{"formula": "amorphous SiO2 with 4.1 OH per nm²", "case": "bis(diethylamino)silane adsorbed, 1.45 nm² cell, gas at 10 Pa", "xc": "transition-state theory on optB88-vdW//r²SCAN+rVV10", "remark": "not checked against measurements; one patch of a glass that a learned potential made; the reference surface relaxed to a lower form; the slab has a lower form", "log10 of the equilibrium fractional coverage by the intact molecule, ignoring reactions (250 °C)": -2.1}
{"formula": "zinc-blende BP", "sg": "F-43m", "case": "interstitial H, charge -1, no free-carrier scattering, 1e20 defects/cm³", "xc": "r²SCAN + T-matrix and Boltzmann transport", "remark": "this method missed its lab check on dopants that give free carriers", "lattice thermal conductivity at 300 K (with only the defect's force-constant change, as if it had no mass) [W/(m K)]": 292}
{"formula": "m-hafnium dioxide", "case": "N–H defect pair (N_O–H_i), on O bonded to 3 Hf at 2.08 Å on average, magnetization 0 μB per cell at charge +2 and 1 μB per cell at charge +1", "xc": "DFT-r2SCAN", "remark": "one charge is never the lowest (negative U); one vibration describes it poorly; from an extrapolated curve; such values missed their lab check", "Huang Rhys factor (charge +2, from the geometry of charge +1)": 34, "Huang Rhys factor (charge +1, from the geometry of charge +2)": 110}
{"formula": "the gas-phase reaction Si(iPr)(NMe2)3 → SiH(NMe2)3 + propene", "xc": "PBE0-D3(BJ)", "remark": "not checked against measurements", "reaction enthalpy at 298 K [kJ/mol]": 121.8, "reaction entropy at 298 K and 1 bar [J/(mol K)]": 189}
{"formula": "SiH2(GeH3)-H + HO2⁻ reaction (Si-H oxidation in water, cluster model of SiGe)", "case": "explicit solvation by 3 extra waters, 1 molar etchant, oxidation in more than one elementary step", "xc": "r²SCAN-D4/SMD//B3LYP-D4", "remark": "this method missed its lab check", "Gibbs energy barrier at 25 °C (largest rise from the reactants or any minimum reached first) [kJ/mol]": 37.8, "log10 of the Eyring rate per bond in s⁻¹ (25 °C, 1 mol/L of etchant)": 6.2}
{"formula": "P21/c Hf0.5Zr0.5O2", "case": "+3% biaxial strain relative to the polar phase's (111) plane, lowest-energy orientation for this phase, one Hf16Zr16O64 SQS cell", "xc": "r²SCAN+rVV10", "effective coordination number of Hf": 6.7, "mean bond length of Hf [Å]": 2.132, "effective coordination number of Zr": 6.7, "mean bond length of Zr [Å]": 2.143, "effective coordination number of O": 3.4, "mean bond length of O [Å]": 2.135}
{"formula": "Hf-doped anatase TiO2 (1 Hf replacing Ti per 8 f.u.)", "case": "film orientation: (001), biaxial strain: 0%, space group: P-42m, axes: ideal anatase cell with a ≤ b, single domain, fixed strain, 0 K", "xc": "DFT-PBEsol", "remark": "the same calculation in r2SCAN+rVV10 missed its lab check", "permittivity between fields of ±1 MV/cm (normal to the film)": 26.7, "polarization induced by 1 MV/cm (normal to the film) [μC/cm²]": 2.27, "energy density stored at 1 MV/cm (normal to the film) [J/cm³]": 1.14}
{"formula": "sinoite (disilicon dinitride oxide)", "case": "Si vacancy (V_Si), M_tot = 0 μ_B at q = -2, M_tot = 1 μ_B at q = -3, metastable state at q = -2", "xc": "HISS", "remark": "a lower electronic state was found; such values missed their lab check", "vertical photoionization energy (electron release from charge -3) [eV]": 5.93, "vertical emission energy if radiative (hole capture at charge -3) [eV]": 1.50}